Calculations on TaGeSi (I4mm) (+1.5% biaxial strain in the (001) plane) with DFT (PBE) yield an average DOS within approximately ±0.2 eV of the Fermi level of 0.298 states/eV per atom, a mean carrier speed at the Fermi energy of 7.544 10⁵ m/s, an E_strain of 7.188 meV per atom and an average in-plane normal stress (+ tensile, − compressive) of 4.856 GPa.
Calculations on Cr3MnSe4 (P2/m) (+3.6% uniaxial strain along [100]) with DFT (PBEsol) yield an average DOS within approximately ±0.2 eV of the Fermi level of 0.692 states/eV per atom, an electron spin polarization in an energy window around EF of -14.27 %, a largest single-site spin moment (m_max) of 3.489 μ_B, an E_strain of 6.282 meV per atom and an applied uniaxial stress (σ > 0 for tension) of 3.629 GPa.